Calculations on wurtzite GeSi (P63mc) (temperature: 300) with GGA-PBEsol yield a PBEsol phonon thermal conductivity in the c direction at 300 K from the Boltzmann transport equation of 83.83 W/m-K.
Calculations on delafossite CuScO2 (R-3m) (temperature: 300) with GGA-PBEsol yield a PBEsol phonon thermal conductivity in the c direction at 300 K from the Boltzmann transport equation of 15.06 W/m-K.
With GGA-PBEsol, we obtain for Ga3Rh5O12 (R3) (temperature: 300) a PBEsol phonon thermal conductivity in the c direction at 300 K from the Boltzmann transport equation of 24.43 W/m-K.
With GGA-PBEsol, we obtain for Mg2TiO3 (P63/mmc, #194) (temperature: 300) a PBEsol phonon thermal conductivity in the c direction at 300 K from the Boltzmann transport equation of 25.62 W/m-K.
Calculations on CuBeAlO3 (R3m) (temperature: 300, grain: 20) with GGA-PBEsol yield a PBEsol phonon thermal conductivity in the c direction at 300 K from the Boltzmann transport equation of 62.40 W/m-K.
Calculations on Ag2CdSiTe4 (I-42m, #121) (temperature: 300) with GGA-PBEsol yield a PBEsol phonon thermal conductivity in the c direction at 300 K from the Boltzmann transport equation of 1.10 W/m-K.
Calculations on Ag2ZnSiTe4 (I-4, #82) (temperature: 300) with GGA-PBEsol yield a PBEsol phonon thermal conductivity in the c direction at 300 K from the Boltzmann transport equation of 1.62 W/m-K.
With GGA-PBEsol, we obtain for KAlO2 (Pna21, #33) (temperature: 300) a PBEsol phonon thermal conductivity in the c direction at 300 K from the Boltzmann transport equation of 2.26 W/m-K.
Calculations on TlBa2Sr2V3O12 (I41/acd) (temperature: 300) with GGA-PBEsol yield a PBEsol phonon thermal conductivity in the c direction at 300 K from the Boltzmann transport equation of 0.82 W/m-K.